Q: What does PBEsol ΔSCF on HSE06 geometries give for a Ge atom (bonded to 2 Si at 2.42 to 2.48 Å and 1 Ge at 2.51 Å; 0.0 Å from the defect's centre; 0.9 Å into the Si0.25Ge0.75 from the interface) at a Ge dangling bond (backed by two Si and one Ge) (charge -1; 0.9 Å into the Si0.25Ge0.75 from the interface) in a stack of SiO2 on strain-relaxed Si0.25Ge0.75(001) (remark: atoms' shifts narrowly missed their lab check; one small model of the interface; the alloy is an ordered stand-in)?
A: The Ge 2p BE shift (reference: mean line position inside defect-free Si0.25Ge0.75) is -1.22 eV, the ΔE_init(Ge 2p) relative to the mean binding energy inside defect-free Si0.25Ge0.75 is -1.27 eV and the Ge 2p CLS, final-state term (zero at the mean line inside defect-free Si0.25Ge0.75) is 0.05 eV.